Calculated properties

formula & system & method & remark & segregation energy ΔE_seg from a bulk Cu substitutional site (negative if bound) [eV] \\
\hline
Ru-doped Σ11 (332)[11̄0] symmetric tilt grain boundary in fcc Cu & one Cu atom replaced by solute per 1.20 nm² of GB, 3.3 Å from the boundary plane & r²SCAN & this method missed its lab check & -0.02 \\